DFT results

Crystal; Case; Theory; Remark; Result
gaseous TiFCl3; name: trichlorofluorotitanium; ωB97M-V//ωB97X-D3(BJ); -; "Cl(3p) character of the hole left by vertical ionisation 100 %; r.m.s. radius of the orbital that loses an electron on vertical ionisation 2.3 angstrom"
clean molybdenum (110) surface; inhibitor layer of chlorotrimethylsilane (bound by SiMe3Cl → SiC3H9* + Cl*), 1.54 nm² cell, 0.7 molecules per nm²; r2SCAN+rVV10; its electronic state is in doubt; "mean Si–Mo bond distance between adsorbate and surface 2.65 angstrom; mean C–Mo bond distance between adsorbate and surface 2.69 angstrom; mean Bader charge of the largest adsorbed fragment of a molecule -0.35 e; dipole moment change per cell with respect to the uninhibited surface (positive end outward = positive) 0.57 e Å"